{"compound": "Ir(111) with adsorbed HCOOH", "method": "r2SCAN+rVV10//rev-vdW-DF2", "remark": "the same calculation in rev-vdW-DF2 missed its lab check on binding energies", "harmonic ΔG_ads at 200 °C, 10 Pa [eV]": 0.26, "harmonic ΔG_ads at 300 °C, 10 Pa [eV]": 0.51, "harmonic ΔG_ads at 400 °C, 10 Pa [eV]": 0.75}
{"compound": "Rh(111) with adsorbed SiHCl₃", "method": "optB88-vdW//rev-vdW-DF2", "remark": "the same calculation in rev-vdW-DF2 missed its lab check on binding energies; some starts fell apart, so it may be short-lived", "harmonic ΔG_ads at 200 °C, 10 Pa [eV]": 0.54, "harmonic ΔG_ads at 300 °C, 10 Pa [eV]": 0.77, "harmonic ΔG_ads at 400 °C, 10 Pa [eV]": 1.00}
{"compound": "SiBrCl3 adsorbed on Si-terminated C54-TiSi2(111)", "method": "optB88-vdW//rev-vdW-DF2", "remark": "the same calculation in rev-vdW-DF2 missed its lab check on binding energies", "harmonic ΔG_ads at 200 °C, 10 Pa [eV]": 0.74, "harmonic ΔG_ads at 300 °C, 10 Pa [eV]": 0.98, "harmonic ΔG_ads at 400 °C, 10 Pa [eV]": 1.23}
{"compound": "SiCl3CH2CHCH2 adsorbed on Ni-terminated δ-Ni2Si(100) (axes b < a < c)", "method": "r2SCAN+rVV10//rev-vdW-DF2", "remark": "the same calculation in rev-vdW-DF2 missed its lab check on binding energies", "harmonic ΔG_ads at 200 °C, 10 Pa [eV]": -0.53, "harmonic ΔG_ads at 300 °C, 10 Pa [eV]": -0.23, "harmonic ΔG_ads at 400 °C, 10 Pa [eV]": 0.06}
{"compound": "Br₂ on Si-terminated tetragonal MoSi₂(112)", "method": "rev-vdW-DF2", "remark": "this method missed its lab check on binding energies", "harmonic ΔG_ads at 200 °C, 10 Pa [eV]": -0.32, "harmonic ΔG_ads at 300 °C, 10 Pa [eV]": -0.10, "harmonic ΔG_ads at 400 °C, 10 Pa [eV]": 0.12}
{"compound": "MoOCl₃ on Si-terminated Mo₅Si₃(110)", "method": "optB88-vdW//rev-vdW-DF2", "remark": "the same calculation in rev-vdW-DF2 missed its lab check on binding energies; a bond is so stretched that an adsorbate may be little more than its pieces", "harmonic ΔG_ads at 200 °C, 10 Pa [eV]": -1.76, "harmonic ΔG_ads at 300 °C, 10 Pa [eV]": -1.44, "harmonic ΔG_ads at 400 °C, 10 Pa [eV]": -1.13}
{"compound": "Mo(110) with adsorbed CH₃CHCH₂", "method": "r2SCAN+rVV10//rev-vdW-DF2", "remark": "the same calculation in rev-vdW-DF2 missed its lab check on binding energies", "harmonic ΔG_ads at 200 °C, 10 Pa [eV]": -0.70, "harmonic ΔG_ads at 300 °C, 10 Pa [eV]": -0.43, "harmonic ΔG_ads at 400 °C, 10 Pa [eV]": -0.16}
{"compound": "Ru(0001) with adsorbed CH₃CH₂CH₂CH₃", "method": "r2SCAN+rVV10//rev-vdW-DF2", "remark": "the same calculation in rev-vdW-DF2 missed its lab check on binding energies", "harmonic ΔG_ads at 200 °C, 10 Pa [eV]": 0.40, "harmonic ΔG_ads at 300 °C, 10 Pa [eV]": 0.63, "harmonic ΔG_ads at 400 °C, 10 Pa [eV]": 0.86}
{"compound": "HF adsorbed on Al-terminated Al3Ta(110)", "method": "rev-vdW-DF2", "remark": "this method missed its lab check on binding energies", "harmonic ΔG_ads at 200 °C, 10 Pa [eV]": 0.62, "harmonic ΔG_ads at 300 °C, 10 Pa [eV]": 0.80, "harmonic ΔG_ads at 400 °C, 10 Pa [eV]": 0.98}
{"compound": "W(110) with adsorbed CH₂CO", "method": "rev-vdW-DF2", "remark": "this method missed its lab check on binding energies", "harmonic ΔG_ads at 200 °C, 10 Pa [eV]": -1.62, "harmonic ΔG_ads at 300 °C, 10 Pa [eV]": -1.34, "harmonic ΔG_ads at 400 °C, 10 Pa [eV]": -1.06}
{"compound": "H₂O/HfSi(210) adsorption system (Si-terminated surface, crystal axes chosen so that b < c < a)", "method": "r2SCAN+rVV10//rev-vdW-DF2", "remark": "the same calculation in rev-vdW-DF2 missed its lab check on binding energies", "harmonic ΔG_ads at 200 °C, 10 Pa [eV]": 0.00, "harmonic ΔG_ads at 300 °C, 10 Pa [eV]": 0.21, "harmonic ΔG_ads at 400 °C, 10 Pa [eV]": 0.42}
{"compound": "AlH₂(CH₂CHCH₂) adsorbed on the Al/Rh termination of RhAl(110)", "method": "optB88-vdW//rev-vdW-DF2", "remark": "the same calculation in rev-vdW-DF2 missed its lab check on binding energies", "harmonic ΔG_ads at 200 °C, 10 Pa [eV]": -1.84, "harmonic ΔG_ads at 300 °C, 10 Pa [eV]": -1.59, "harmonic ΔG_ads at 400 °C, 10 Pa [eV]": -1.34}
{"compound": "TiBr₃ on Al-terminated Al₃Ti(110)", "method": "rev-vdW-DF2", "remark": "this method missed its lab check on binding energies; the program warned about an electronic state", "harmonic ΔG_ads at 200 °C, 10 Pa [eV]": -1.35, "harmonic ΔG_ads at 300 °C, 10 Pa [eV]": -1.07, "harmonic ΔG_ads at 400 °C, 10 Pa [eV]": -0.79}
{"compound": "Al(CH₃)Cl₂ adsorbed on the Al/Sc termination of Al₃Sc(111)", "method": "rev-vdW-DF2", "remark": "this method missed its lab check on binding energies", "harmonic ΔG_ads at 200 °C, 10 Pa [eV]": -0.43, "harmonic ΔG_ads at 300 °C, 10 Pa [eV]": -0.18, "harmonic ΔG_ads at 400 °C, 10 Pa [eV]": 0.07}
{"compound": "AlI adsorbed on the Al/Ir termination of IrAl(110)", "method": "optB88-vdW//rev-vdW-DF2", "remark": "the same calculation in rev-vdW-DF2 missed its lab check on binding energies", "harmonic ΔG_ads at 200 °C, 10 Pa [eV]": -2.07, "harmonic ΔG_ads at 300 °C, 10 Pa [eV]": -1.82, "harmonic ΔG_ads at 400 °C, 10 Pa [eV]": -1.57}
{"compound": "Ni(111) with adsorbed N(CH₃)₃", "method": "rev-vdW-DF2", "remark": "this method missed its lab check on binding energies", "harmonic ΔG_ads at 200 °C, 10 Pa [eV]": 0.18, "harmonic ΔG_ads at 300 °C, 10 Pa [eV]": 0.44, "harmonic ΔG_ads at 400 °C, 10 Pa [eV]": 0.69}